Simulation summary

derived from HSE06, and from the study of self-trapping (r2SCAN, with the carrier's self-interaction removed), with any spin-orbit correction run on LiSc12(NH)(NH2)5F30 (space group P1) finished: calculated band gap, with any spin-orbit shift, less the depth of the self-trapped hole's level = 1.81 eV